DFT results

Compound, Symmetry, Functional, Result
infinite-layer CaCuO2, -, r2SCAN+U, Cu–O nearest-neighbor distance 1.92 Å; Ca–O nearest-neighbor distance 2.49 Å
Co1 F6 Hf1, R-3m, r2SCAN+U, Hf–F nearest-neighbor distance 2.00 Å; Co–F nearest-neighbor distance 2.03 Å
C15H14BrCuN3O2, P-1, r2SCAN+rVV10, Cu–Br nearest-neighbor distance 2.40 Å
Ba2 Ni1 Rh2, Immm, r2SCAN, Ni–Rh nearest-neighbor distance 2.57 Å; Ba–Rh nearest-neighbor distance 3.22 Å
Au6 Mg5 Sn1, Cmmm, r2SCAN, Mg–Au nearest-neighbor distance 2.77 Å; Au–Sn nearest-neighbor distance 2.93 Å
C19H16O2, P-1, r2SCAN+rVV10, C–H nearest-neighbor distance 1.08 Å; C–O nearest-neighbor distance 1.21 Å; C–C nearest-neighbor distance 1.35 Å
Rb2 Se3, Cmc2_1, r2SCAN+rVV10, Se–Se nearest-neighbor distance 2.39 Å; Rb–Se nearest-neighbor distance 3.37 Å
Ca2 Cu3 Ga4 Mg1, P-4m2, r2SCAN, Cu–Ga nearest-neighbor distance 2.41 Å; Mg–Ga nearest-neighbor distance 2.64 Å; Ca–Cu nearest-neighbor distance 3.14 Å
Cs2OsCl6 (caesium hexachloroosmate(IV)), I4/mmm, r2SCAN+rVV10, Os–Cl nearest-neighbor distance 2.34 Å; Cs–Cl nearest-neighbor distance 3.56 Å
Ca1 O10 P2 Zn2, Pbcn, r2SCAN, O–O nearest-neighbor distance 1.20 Å; P–O nearest-neighbor distance 1.52 Å; Zn–O nearest-neighbor distance 1.92 Å; Ca–O nearest-neighbor distance 2.26 Å
LiCa3Bi2H, Pnma, r2SCAN+rVV10, Li–H nearest-neighbor distance 2.14 Å; Ca–H nearest-neighbor distance 2.40 Å; Li–Bi nearest-neighbor distance 2.75 Å
C10H13BiCl2O2, P-1, r2SCAN+rVV10, H–C nearest-neighbor distance 1.08 Å; C–C nearest-neighbor distance 1.39 Å; C–O nearest-neighbor distance 1.43 Å; C–Bi nearest-neighbor distance 2.25 Å; H–Cl nearest-neighbor distance 2.54 Å